Computed values

formula  symmetry  system  functional  remark  result  observed
tetragonal Mg₂Y₅H₈  I4/mmm, #139  -  DFT-r2SCAN  -  magnetic moment 0.00 μB per atom  -
triclinic Ni₂K₂Cs₄O₇  P1̄, #2  -  r2SCAN+rVV10  -  average volume per atom 20.6 Å3/atom  -
Ra2FeO4  I4/mmm  -  DFT-r2SCAN  -  average volume per atom 16.0 Å3/atom  -
rhombohedral Al₂NiGeO₆  R3, #146  -  DFT-r2SCAN  the magnetic order is undecided  maximum local moment m_max 1.64 Bohr magnetons; magnetic polarization J 0.00 T; magnetic energy difference ΔE = E_other − EFM (lowest-energy other order) 0.0 meV per magnetic atom  -
tetragonal Mg₂BaAs₂  I4/mmm, #139  temperature: 300  Boltzmann equation in PET-MAD, on a structure that the potential relaxed and DFT didn't  -  isotropic average of the lattice thermal conductivity κl at 300 K from MLP-based BTE calculations 2.99 W/m-K; lattice thermal conductivity along the most conductive direction at 300 K from the Boltzmann transport equation with a machine-learned potential 3.79 W/m-K; MLIP-BTE phonon thermal conductivity at 300 K, minimised over all directions 1.39 W/m-K; highest-to-lowest directional ratio of lattice thermal conductivity κl at 300 K obtained by solving the BTE with a machine learning potential (MLP) 2.73; κL,avg (300 K, isotopically pure, BTE, MLIP) 3.14 W/m-K; mean frequency-normalised phonon linewidth at 300 K from MLIP-based Boltzmann transport 2.2 %  -
rhombohedral AgSrNaC₄  R3m, #160  -  DFT-r2SCAN  -  ρ_calc 2.99 g/cm3; ΔE vs. competing phases 351 meV per atom; atomisation energy per atom 4.92 eV atom⁻¹  -
Y12Ni5Pd2  Imm2  -  DFT-r2SCAN  -  average volume per atom 23.9 Å3/atom  -
tetragonal SnAuCu  I4/mmm, #139  -  DFT-r2SCAN  -  magnetic moment 0.00 μB per atom  -
tetragonal TcTaTi  P4mm, #99  -  DFT-r2SCAN  -  magnetic moment 0.00 μB per atom  -
SrCuO2  Cmcm  -  DFT-r2SCAN  -  formation energy -1.87 eV atom⁻¹  -
LuMgSn  I4/mmm  -  DFT-r2SCAN  -  formation energy -0.56 eV atom⁻¹  -
hexagonal AgNa₄F₃  P6₃/mmc, #194  -  DFT-r2SCAN  -  average volume per atom 14.5 Å3/atom  -
Na2ZnCl4  I-42m  -  DFT-HSE06  -  computed band gap Eg 6.01 eV  -
rhombohedral Fe₂YH₃  R3̄m, #166  -  DFT-r2SCAN  -  ρ_calc 5.60 g/cm3; ΔE vs. competing phases 259 meV per atom; atomisation energy per atom 3.63 eV atom⁻¹; total DOS at the Fermi energy 0.26 per eV per atom  -
orthorhombic BeCrB  Cmcm, #63  -  DFT-PBE  -  computed band gap Eg 0.00 eV  -
rhombohedral SnIrEu₂  R3m, #160  -  DFT-r2SCAN  -  magnetic moment 3.45 μB per atom  -
trigonal Cu₂B₂S₃  P31m, #157  -  DFT-PBE  -  ρ_calc 3.85 g/cm3; ΔE vs. competing phases 60 meV per atom; atomisation energy per atom 4.36 eV atom⁻¹  -
monoclinic IrBiSe  P2₁/c, #14  -  DFT-HSE06  -  computed band gap Eg 0.00 eV  -
tetragonal ScCuLi₂O₄  I4̄m2, #119  -  DFT-r2SCAN  -  ρ_calc 4.22 g/cm3; atomisation energy per atom 5.03 eV atom⁻¹  -
CsMnH3  R-3m  -  r2SCAN+rVV10  -  magnetic moment 0.76 μB per atom  -
BaF2  P42/mnm  -  DFT-HSE06  -  formation energy -3.93 eV atom⁻¹  BaF2 (fluorite, Fm-3m): formation enthalpy = -1209 kJ/mol
Ca2PaSi6  P-3m1  -  isotropic Eliashberg theory in PBEsol  -  superconducting transition temperature from isotropic Eliashberg theory 0.0 K  -
triclinic H₄P₃O₂Cl₇  P1, #1  -  r2SCAN+rVV10  -  average volume per atom 21.5 Å3/atom  -
cubic SnRhNb₆  Pm3̄, #200  -  DFT-PBE  -  formation energy -0.18 eV atom⁻¹  -